Crystal  Space group  Case  Theory  Calculated electronic band gap [eV]  expt.
15R-zinc sulfide  R3m  [11-20] axis strained uniaxially by +3.6%  evGW0@r2SCAN  3.65  unstrained ZnS (phase not stated): band gap = 3.7 eV (298 K)
Cs2H2FCl3  Fmm2  +2.4% uniaxial strain along [100], other dimensions held  PBEsol  4.84  -
TaSi  Pnma  [001] axis strained uniaxially by -0.5%  PBEsol  0.00  -
MoNiGa  I4mm  using the TaNiGa cell parameters  optPBE-vdW  0.00  -